Simulation summary

Formula	System	Functional	Nearest-neighbor distance from adsorbate Ru to surface Ru [Å]	Closest C(ads)–Ru(surf) contact [Å]	Closest H(ads)–Ru(surf) contact [Å]	Closest C(ads)–Al(surf) contact [Å]	Closest O(ads)–Al(surf) contact [Å]	Closest O(ads)–Ru(surf) contact [Å]
Ru(acac)2(CO)2 adsorbed on Al/Ru-terminated RuAl(110)	acac: acetylacetonate	rev-vdW-DF2	2.92	1.94	1.86	2.37	1.88	2.32